Calculated properties

Within optB88-vdW//r2SCAN+rVV10, the reaction AlMe2(OiPr) → C5H12AlO* + H* (by C-H scission; AlMe2(OiPr) = isopropoxodimethylaluminium) at a full inhibitor layer of butanethiol (bound by BuSH → C4H9S* + ½ H2; 6.1 per nm²), less one molecule per cell, on bare Cu(111) surface (1.48 nm² cell) (remark: not checked against measurements; an unconfirmed saddle; the inhibitors move aside, over an unknown barrier) is found to have a ΔE‡ relative to the separated reactants of 0.63 eV, a barrier height measured from the adsorbed state of 1.58 eV and a shift of the transition-state energy by the inhibitor, inhibited less uninhibited surface, each at its best site of 1.07 eV.
Within RPBE//r2SCAN+rVV10, the reaction NH3(g) → NH2* + H* (dissociative adsorption) at the two atoms of one dimer (bare Si and bare Si) on clean Si(001)-(2×1) (2.36 nm² cell) (remark: r2SCAN+rVV10 missed its lab check on barriers) is found to have a ΔE‡ (from the adsorbed state) of 0.98 eV, a ΔE$_{TS}$ with reactants at infinite separation as reference of -0.11 eV and a ΔE‡_rev of 1.60 eV.